Within r2SCAN+rVV10, a-Si₀.₆₉Ba₀.₃₁O₁.₂₅N₀.₂₉₃ (remark: a learned potential made the glass) is found to have a density of 3.661 g/cm3, an elastic modulus (E) of 67.1 GPa, a mean coordination of the cations of 5.08, an average bond length of 2.203 Å and an energy of formation from the elements of -2.72 eV per atom. a-Sb₆₀As₈S₃₂ was studied in r2SCAN+rVV10 (remark: a learned potential made the glass), where its density equals 5.106 g/cm3, its elastic modulus (E) equals 26.1 GPa, its mean coordination equals 2.78, its average bond length equals 2.683 Å and its energy of formation from the elements equals -0.0246 eV per atom. Within r2SCAN+rVV10, a-As₂₆Sb₂₄Ge₂₀Te₃₀ (remark: a learned potential made the glass) is found to have a density of 5.548 g/cm3, an elastic modulus (E) of 28.5 GPa, a mean coordination of 2.95, an average bond length of 2.672 Å and an energy of formation from the elements of 0.0742 eV per atom. amorphous In58Ga42 oxide was studied in r2SCAN+rVV10 (remark: a learned potential made the glass), where its density equals 6.256 g/cm3, its elastic modulus (E) equals 113 GPa, its mean coordination of the cations equals 5.17, its average bond length equals 2.056 Å and its energy of formation from the elements equals -1.88 eV per atom. Within r2SCAN meta-GGA, Fe₆₉P₂₃B₈ metallic glass (remark: a learned potential made the glass) is found to have a density of 6.853 g/cm3, a mean coordination of 11.5, an average bond length of 2.493 Å and an energy of formation from the elements of -0.118 eV per atom. Within r2SCAN+rVV10, amorphous 57.5Al₂O₃-26.8SiO₂-15.7HfO₂ (mol%) (remark: a learned potential made the glass) is found to have a density of 3.822 g/cm3, an elastic modulus (E) of 142 GPa, a mean coordination of the cations of 4.68, an average bond length of 1.827 Å and an energy of formation from the elements of -3.21 eV per atom. Within r2SCAN+rVV10, a-Si₀.₇₃B₀.₂₇O₁.₂₄₃N₀.₄₁₄ (remark: a learned potential made the glass) is found to have a density of 2.324 g/cm3, an elastic modulus (E) of 83.5 GPa, a mean coordination of the cations of 3.69, an average bond length of 1.604 Å and an energy of formation from the elements of -2.30 eV per atom. a-Al₀.₅Si₀.₅O₁.₅N₀.₁₆₇ was studied in r2SCAN+rVV10 (remark: a learned potential made the glass), where its density equals 2.752 g/cm3, its elastic modulus (E) equals 118 GPa, its mean coordination of the cations equals 4.22, its average bond length equals 1.735 Å and its energy of formation from the elements equals -2.84 eV per atom. amorphous Si95Mg5 oxynitride with 16% N was studied in r2SCAN+rVV10 (remark: a learned potential made the glass), where its density equals 2.406 g/cm3, its elastic modulus (E) equals 88.1 GPa, its mean coordination of the cations equals 4.00, its average bond length equals 1.671 Å and its energy of formation from the elements equals -2.60 eV per atom. amorphous 74.3Ga₂O₃-9.2In₂O₃-16.5ZnO (mol%) was studied in r2SCAN+rVV10 (remark: a learned potential made the glass), where its density equals 5.464 g/cm3, its elastic modulus (E) equals 115 GPa, its mean coordination of the cations equals 4.68, its average bond length equals 1.930 Å and its energy of formation from the elements equals -1.95 eV per atom. a-Ge₁₆Ga₁₅S₆₉ was studied in a learned potential, where its density equals 2.689 g/cm3, its atom density equals 36.63 atoms/nm³ and its mean coordination number ⟨r⟩ equals 2.69. Zr₇₁Ta₁₉Cu₁₀ metallic glass was studied in r2SCAN meta-GGA (remark: a learned potential made the glass), where its density equals 8.252 g/cm3, its mean coordination equals 12.3, its average bond length equals 3.115 Å and its energy of formation from the elements equals 0.118 eV per atom. Within r2SCAN+rVV10, a-P₁₅Sb₅Te₄₅S₃₅ (remark: a learned potential made the glass) is found to have a density of 4.330 g/cm3, an elastic modulus (E) of 18.7 GPa, a mean coordination of 2.34, an average bond length of 2.484 Å and an energy of formation from the elements of -0.0176 eV per atom. a-As₂₅Si₂₀Ge₁₅S₄₀ was studied in a learned potential, where its density equals 2.862 g/cm3, its atom density equals 35.86 atoms/nm³ and its mean coordination number ⟨r⟩ equals 2.945. amorphous Si51B49 oxynitride with 15% N was studied in r2SCAN+rVV10 (remark: a learned potential made the glass), where its density equals 2.135 g/cm3, its elastic modulus (E) equals 58.2 GPa, its mean coordination of the cations equals 3.46, its average bond length equals 1.535 Å and its energy of formation from the elements equals -2.43 eV per atom. a-As₃₉Sb₂₀Ge₁₁Te₃₀ was studied in r2SCAN+rVV10 (remark: a learned potential made the glass), where its density equals 5.466 g/cm3, its elastic modulus (E) equals 25.9 GPa, its mean coordination equals 2.88, its average bond length equals 2.656 Å and its energy of formation from the elements equals 0.0754 eV per atom.